crystal & symmetry & method & remark & result \\
\hline
monoclinic praseodymium bismuth selenide PrBi3Se6 & P21/m, no. 11 & r²SCAN+rVV10 & 4f levels left out & calculated band gap 1.2 eV \\
O$_6$PrSbSr$_2$ & P2$_1$/c, No. 14 & DFT (r2SCAN) & - & lattice thermal conductivity along a at 300 K by the Boltzmann equation in r2SCAN 2.46 W/(m K); lattice thermal conductivity along b at 300 K by the Boltzmann equation in r2SCAN 2.39 W/(m K); lattice thermal conductivity along c at 300 K by the Boltzmann equation in r2SCAN 2.33 W/(m K); free path beyond which half of the heat is carried at 300 K by the Boltzmann equation in r2SCAN 22.6 nm; mean lattice thermal conductivity with one isotope of each element at 300 K by the Boltzmann equation in r2SCAN 2.48 W/(m K); share of the heat-carrying phonons' scattering that is by four-phonon collisions at 300 K by the Boltzmann equation in r2SCAN 11.6 % \\